DFT (r2SCAN) gives FeCoAl12 (space group Amm2) a width of the hyperbolic frequency range of 0.00 eV and a mean imaginary part of the interband dielectric function from 800 to 2500 nm of 58. DFT (r2SCAN) predicts that Gd6WO12 (space group R-3) has a mean Gd spin magnetic moment including the spin polarization it induces of 7 μB. r2SCAN+rVV10 predicts that MoO2F2 (molybdenum difluoride dioxide) (space group Pmc21) (remark: elastically unstable) has a C44 of 20.3 GPa, a C55 of -1.1 GPa and a C66 of -1.1 GPa. r2SCAN+rVV10 predicts that C28H22Cd3O20P4 (space group P-1) has a hole eff. mass (4° from a) of 2.8 m_e and a hole effective mass m_h* at 4° from the b* axis of 11 m_e. DFT (r2SCAN) gives MgVRhIr (space group F-43m) a CIELAB lightness L* of 79, a colour parameter a* of 0.00, a CIELAB b* (+ yellow, − blue) of -2 and a chroma in the CIE L*a*b* colour space of 2. r2SCAN+rVV10 gives CsCl3 (space group R-3m) a m_e* of 1.20 m_e. DFT (r2SCAN) predicts that Y4MgAuZn2 (space group R-3m) has a real part of the relative permittivity at 633 nm of 2.1 and an absorptive part ε_2 of the complex permittivity for 633 nm light of 17. hybrid DFT (HSE06) gives AgBi2S4 (space group Fd-3m) a calculated band gap including spin-orbit coupling of 0.00 eV. DFT (r2SCAN) predicts that TmPdGa (space group Pnma) has an ε″ (interband, 0.5 eV) of 76, an ε″ (interband, 0.75 eV) of 60, an ε″ (interband, 1 eV) of 34, an ε″ (interband, 1.25 eV) of 24, an ε″ (interband, 1.5 eV) of 20 and an ε″ (interband, 2 eV) of 14. r2SCAN+U predicts that AcAlNpO6 (space group P312) has a net magnetic moment μ of 0.11 Bohr magnetons per atom. hybrid DFT (HSE06) predicts that Na3Sr2YbSb2As (space group Amm2) has a calculated energy gap of 1.55 eV. DFT (r2SCAN) gives Hf3IrAl3Ge2 (space group P-62m) a mean imaginary part of the interband dielectric function from 800 to 2500 nm of 27. hybrid DFT (HSE06) predicts that Ba2FePtO6 (space group Fm-3m) has a calculated energy gap of 0.00 eV. DFT (r2SCAN) gives Dy5Mg24 (space group I-43m) a wavelength of the reflectance dip of 500 nm and a reflectance at the dip minimum of 66 %. DFT (r2SCAN) gives Zr6PtGa (space group Pm-3) an average QTAIM charge of Zr of 0.71 e, an average QTAIM charge of Pt of -2.62 e and an average QTAIM charge of Ga of -1.62 e. DFT (r2SCAN) gives Ca3Ir2Zn9 (space group Immm) a bare conduction-electron plasma energy E_p of 3.78 eV, a lowest unscreened intraband plasma energy over electric-field directions of 2.77 eV, an energy of the lowest-lying plasmon of 13.27 eV, a quasi-static Q_LSPR (−ε_1/ε_2) at 633 nm of 0.65, a total solar absorptance of an opaque surface of 33 % and a daylight transmittance of a 10 nm film of 30 %. r2SCAN+rVV10 predicts that Sr2MgRh (space group R3m) has a C11 of 47.1 GPa, a C12 of 32.4 GPa, a C13 of 10.5 GPa, a C33 of 23.2 GPa, a C44 of 6.0 GPa and a C14 of 1.9 GPa. DFT (r2SCAN) gives Ni3VS4 (space group P-43m) a C11 of 112 GPa, a C12 of 23.9 GPa and a C44 of 18.0 GPa. r2SCAN+rVV10 gives C8H7Cl2N3S (space group P-1) a ratio of bulk to shear moduli (K/G) of 2.84, a longitudinal speed of sound of 3.27 km/s, a speed of sound (transverse waves) of 1.60 km/s, an average speed of sound of 1.80 km/s, a Debye temperature θ_D of 235 K and a theoretical minimum κ_L of 0.69 W/(m·K). DFT (r2SCAN) gives Pt3Zn5 (space group Cmmm) a CIELAB lightness L* of 79, a colour parameter a* of 3, a CIELAB b* (+ yellow, − blue) of 8 and a chroma in the CIE L*a*b* colour space of 9. DFT (r2SCAN) gives ZrPd6Pt5 (space group Immm) a CIELAB lightness L* of 85, a colour parameter a* of 0.00, a CIELAB b* (+ yellow, − blue) of 5 and a chroma in the CIE L*a*b* colour space of 5. r2SCAN+rVV10 predicts that Tl5BrF4 (space group C2/m) has a convex hull distance ΔE_hull of 61 meV atom⁻¹, a cohesive energy of the solid of 3.32 eV atom⁻¹, a crystal density of 8.44 g/cm³ and an E_form (SOC) of -1.553 eV atom⁻¹. r2SCAN+U gives Ce2SiO4Te (space group Pbcm) a d ln μ/d ln V of the magnetic moment μ of 0.07 and a K of 109 GPa. DFT (r2SCAN) gives AuSn (space group Cmcm) an avg. Bader vol. (Au) of 23.5 Å³ and an avg. Bader vol. (Sn) of 20.8 Å³.